Calculated properties

According to HSE06, Y2NiZnC (P4/mmm, No. 123) has an energy of formation of -0.33 eV/atom.